DFT results

With rev-vdW-DF2, we obtain for Nb substituting for Pb in TiPbS2Se2 (P3m1) (1 in 4) a density of states within about 0.4 eV of the Fermi energy of 0.446 states/eV per atom. Calculations on a sheet of WSSe (Cm) (1 layer) with LDA (remark: doubtful) yield a CBM depth below vacuum of 4.0 eV. Calculations on a (001) slab of gallium aluminum sulfide GaAlS₃ (C2/m) (6.9 Å film) with LDA (remark: doubtful: it includes the strain energy of another functional's geometry) yield an E_surf of 0.9 J m-2. With PET-OMat-S (machine-learned potential), we obtain for a neutral Ti vacancy (next to 12 Co and 4 Ti) in Ti3NbCo8 (P-4m2) (24-atom cell, from the pure elements) an energy of formation of 3.0 eV.